Computed values

loss of one H atom from adsorbed CCOH to the Ru(10-11) surface, leaving CCO* and H* | rev-vdW-DF2 (remark: not checked against measurements) | Δ_rE for separately adsorbed species: -0.66 eV
loss of one H atom from adsorbed HCO to the Mo(321) surface, leaving CO* and H* | r2SCAN+rVV10//rev-vdW-DF2 (remark: not checked against measurements) | Δ_rE for separately adsorbed species: -0.46 eV